Computed values

(101) face of α-cristobalite (SiO2) bearing 4.9 single silanols (≡Si–OH) per square nanometre, reaction O-H* + Ge2H6 → O-GeH3* + GeH4 (first ligand exchange; GeH3 = germyl), simulation box cross-sectional area: 1.63 nm2; r2SCAN+rVV10; highest occupied level of the slab relative to the vacuum level after the reaction and removal of any gaseous product: -7.75 eV; E_LUMO of the reacted slab vs. vacuum (any gas-phase product removed): -1.33 eV; shift in the cell's dipole toward the vacuum after the step and purge of any gaseous product, referenced to the pre-step surface: 0.30 e Å